Simulation summary

## amorphous Ga-Zn mixed oxide with a molar Ga-to-Zn ratio of 1:1, Ga atom (bonded to 4 O; 3.83 Å from the defect) at an O vacancy (charge 0; the missing O was bonded to 2 Ga and 2 Zn; nearest metals Ga at 1.2 Å, Ga at 1.6 Å, Zn at 2.4 Å, Zn at 2.4 Å and Zn at 3.4 Å)
LAK on r2SCAN geometries results
remark: such values missed their lab check; a learned potential made the glass
⁷¹Ga NMR quadrupolar coupling parameter C_Q: 26.2 MHz

## amorphous In-Ga mixed oxide with a molar In-to-Ga ratio of 1:2, Ga atom (bonded to 4 O; 3.75 Å from the defect) at interstitial H (charge +1; as a hydroxyl; nearest metals Ga at 2.5 Å, In at 2.6 Å, Ga at 2.7 Å, Ga at 2.8 Å and In at 3.2 Å)
r²SCAN results
remark: such values missed their lab check; a learned potential made the glass
⁷¹Ga NMR quadrupolar coupling parameter C_Q: 12.4 MHz
quadrupolar asymmetry parameter η_Q: 0.73

## non-crystalline In–Ga–Zn oxide with [In]:[Ga]:[Zn] = 2:3:1, Ga atom (bonded to 5 O; to 4 O without the defect; 2.52 Å from the defect) at interstitial H (charge +1; as a hydroxyl; nearest metals Ga at 2.5 Å, In at 2.6 Å, In at 2.8 Å, In at 2.8 Å and In at 3.1 Å)
HSE06 on r2SCAN geometries results
remark: such values missed their lab check; a learned potential made the glass
⁷¹Ga NMR quadrupolar coupling parameter C_Q: -24.2 MHz

## non-crystalline In–Ga–Zn oxide with [In]:[Ga]:[Zn] = 3:2:1, Ga atom (bonded to 4 O; 2.37 Å from the defect) at an O vacancy holding two H (charge +2; as one H on metal and a hydroxyl; the missing O was bonded to 2 In and 1 Ga; nearest metals In at 2.0 Å, In at 2.1 Å, Ga at 2.8 Å, Ga at 3.0 Å and Ga at 3.4 Å)
r²SCAN results
remark: such values missed their lab check; a learned potential made the glass
⁷¹Ga NMR quadrupolar coupling parameter C_Q: -22.3 MHz
quadrupolar asymmetry parameter η_Q: 0.66

## Ga2O3 (amorphous), Ga atom (bonded to 4 O; 3.41 Å from the defect) at an O vacancy holding one H (charge +1; as H on metal; the missing O was bonded to 3 Ga; nearest metals Ga at 2.0 Å, Ga at 2.0 Å, Ga at 2.2 Å, Ga at 3.1 Å and Ga at 3.3 Å)
HSE06 on r2SCAN geometries results
remark: such values missed their lab check; a learned potential made the glass
⁷¹Ga NMR quadrupolar coupling parameter C_Q: 20.1 MHz

## amorphous In-Ga-Zn oxide (In:Ga:Zn = 2:1:2), Ga atom (bonded to 3 O and 1 H; to 4 O without the defect; 1.54 Å from the defect) at an O vacancy holding one H (charge -1; as H on metal; the missing O was bonded to 1 In, 1 Ga and 1 Zn; nearest metals Ga at 1.5 Å, Zn at 1.9 Å, In at 2.0 Å, Zn at 3.4 Å and Zn at 3.7 Å)
r²SCAN results
remark: such values missed their lab check; a learned potential made the glass; it may ionize in a larger cell; metals trap two of the electrons, and in HSE06 such forms are almost never as stable as charge +1
⁷¹Ga NMR quadrupolar coupling parameter C_Q: -10.9 MHz
quadrupolar asymmetry parameter η_Q: 0.12

## amorphous Ga-Zn mixed oxide with a molar Ga-to-Zn ratio of 1:2, Ga atom (bonded to 4 O; 3.75 Å from the defect) at an O vacancy holding one H (charge +1; as H on metal; the missing O was bonded to 4 Zn; nearest metals Zn at 1.7 Å, Zn at 1.9 Å, Zn at 2.1 Å, Zn at 2.4 Å and Zn at 3.4 Å)
HSE06 on r2SCAN geometries results
remark: such values missed their lab check; a learned potential made the glass
⁷¹Ga NMR quadrupolar coupling parameter C_Q: 22.6 MHz

## non-crystalline In–Ga–Zn oxide with [In]:[Ga]:[Zn] = 1:4:1, Ga atom (bonded to 5 O; 2.45 Å from the defect) at interstitial H (charge -1; as a hydroxyl; nearest metals Ga at 2.3 Å, Ga at 2.5 Å, Ga at 2.5 Å, Ga at 2.9 Å and In at 3.3 Å)
r²SCAN results
remark: such values missed their lab check; a learned potential made the glass; metals trap two of the electrons, and in HSE06 such forms are almost never as stable as charge +1; includes a lasting rearrangement of the glass; the sign means little, as η is near 1
⁷¹Ga NMR quadrupolar coupling parameter C_Q: -23.3 MHz
quadrupolar asymmetry parameter η_Q: 0.98

## non-crystalline In–Ga–Zn oxide with [In]:[Ga]:[Zn] = 1:3:6, Ga atom (bonded to 4 O at 1.83 to 1.87 Å) (the higher in coupling of 2 such), defect-free, melt-quenched sample 7
r²SCAN results
remark: such values missed their lab check; a learned potential made the glass
⁷¹Ga NMR quadrupolar coupling parameter C_Q: 10.7 MHz
quadrupolar asymmetry parameter η_Q: 0.80

## amorphous Ga-Zn mixed oxide with a molar Ga-to-Zn ratio of 5:1, Ga atom (bonded to 5 O; 3.61 Å from the defect) at interstitial H (charge -1; as a hydroxyl; nearest metals Ga at 2.5 Å, Zn at 2.5 Å, Ga at 2.6 Å, Ga at 2.7 Å and Ga at 2.9 Å)
LAK on r2SCAN geometries results
remark: such values missed their lab check; a learned potential made the glass; metals trap two of the electrons
⁷¹Ga NMR quadrupolar coupling parameter C_Q: 17.8 MHz

## amorphous In-Ga-Zn oxide (In:Ga:Zn = 1:3:2), Ga atom (bonded to 4 O at 1.80 to 1.91 Å), defect-free, quenched sample 8
HSE06 on r2SCAN geometries results
remark: such values missed their lab check; a learned potential made the glass
⁷¹Ga NMR quadrupolar coupling parameter C_Q: 22.3 MHz

## amorphous In-Ga mixed oxide with a molar In-to-Ga ratio of 1:5, Ga atom (bonded to 4 O; to 5 O without the defect; 3.43 Å from the defect) at an O vacancy holding one H (charge -1; as H on metal; the missing O was bonded to 1 In and 2 Ga; nearest metals In at 1.8 Å, Ga at 2.0 Å, Ga at 2.2 Å, Ga at 3.3 Å and Ga at 3.5 Å)
LAK on r2SCAN geometries results
remark: such values missed their lab check; a learned potential made the glass; metals trap two of the electrons, and in HSE06 such forms are almost never as stable as charge +1; the sign means little, as η is near 1
⁷¹Ga NMR quadrupolar coupling parameter C_Q: 14.5 MHz